compound; symmetry; method; remark; ΔHf [eV atom⁻¹]; expt.
YN; P63/mmc, hexagonal; PET-OMat-S (machine-learned potential); -; -1.69; YN (fcc, Fm-3m): formation enthalpy -71.5 kcal/mol (298 K)
Sc3Zr; P4/mmm, tetragonal; DFT-PBEsol; -; 0.02; -
NiTa2O6; C2/m, monoclinic; DFT-r2SCAN; -; -2.59; -
Nb2AlC; R3m, rhombohedral; DFT-PBEsol; -; -0.58; -
HfTiNbSn; P4mm, tetragonal; SOGGA; -; -0.34; -
MgRhZn; P-62m, hexagonal; PET-MAD-S 1.6 (machine-learned potential); -; -0.37; -
Ge3SSe2; C2/m, monoclinic; PET-OMat-S (machine-learned potential); -; -0.20; -
NbVRu; I4mm; r²SCAN+SOC; -; -0.26; -
Sr2MoWO8; I-4, tetragonal; DFT-r2SCAN; -; -2.85; -
FrK3F4; Cmmm; DFT-PBEsol; -; -2.64; -
CuHg2GaSe3S; Cm; DFT (LDA); -; -0.36; -
HfTi4Mn; C2/m, monoclinic; DFT (LDA); doubtful: it includes the strain energy of another functional's geometry; -0.08; -